LAK with a full core hole on r2SCAN geometries predicts that an O atom (neighbours Ga at 2.04 Å (which has 5 O), In at 2.14 Å (5 O), In at 2.26 Å (6 O), In at 2.26 Å (5 O); 2.24 Å from the defect) at an O vacancy (charge +2; the missing O was bonded to 3 In and 1 Ga; nearest metals In at 2.3 Å, In at 2.3 Å, Ga at 2.5 Å, In at 2.9 Å and Ga at 3.6 Å) in amorphous InGaO_x (In/Ga = 1/2) (remark: such values missed their lab check; a learned potential made the glass; includes a lasting rearrangement of the glass) has an E_onset(with defect) − E_onset(without defect) for the same atom's O K-edge absorption of -0.07 eV and a shift in the center of gravity of the O K-edge absorption relative to the same atom without the defect of -0.64 eV.